| Compound | System | Method | Remark | Interaction potential at an internuclear distance of 1.5 Å [eV] | Interaction potential at an internuclear distance of 1.6 Å [eV] | Interaction potential at an internuclear distance of 1.8 Å [eV] | Interaction potential at an internuclear distance of 2 Å [eV] | Interaction potential at an internuclear distance of 2.2 Å [eV] | Interaction potential at an internuclear distance of 2.4 Å [eV] |
|---|---|---|---|---|---|---|---|---|---|
| isolated system of one neutral aluminum atom and one neutral argon atom | lowest electronic state found, relative to the separate atoms | scalar-relativistic ωB97M-V | not checked against measurements | 11.15 | 7.714 | 3.857 | 2.036 | 1.107 | 0.600 |